{"compound": "tetragonal CsAuBr3 perovskite", "space_group": "I4/mmm, tetragonal", "method": "PBE", "E_form [eV atom⁻¹]": -0.9}
{"compound": "BaAg2SnS4 (barium silver tin sulfide)", "space_group": "I222, orthorhombic", "method": "BEEF-vdW", "E_form [eV atom⁻¹]": -0.8}